Formula & Space group & System & Theory & Result \\
\hline
hexagonal Fe$_{3}$PdSb$_{4}$ & P6$_{3}$/mmc, #194 & double counting: fixed, kelvin: 600 & PBEsol+DMFT at 600 K with a fixed double counting, paramagnetic & paramagnetic DMFT band gap 0.0 eV; mass renormalisation factor within DMFT 2.48; γ$_{DMFT}$ per f.u. 87.7 mJ/(mol K²); DMFT long-time local moment along one axis in the paramagnetic state, maximum over sites 1.01 μB; largest instantaneous local magnetic moment along one axis from DMFT 1.95 μB \\
trigonal MgAl$_{2}$TiO$_{6}$ & P$\bar{3}$m1, #164 & - & r2SCAN & formation energy -3.1 eV/atom \\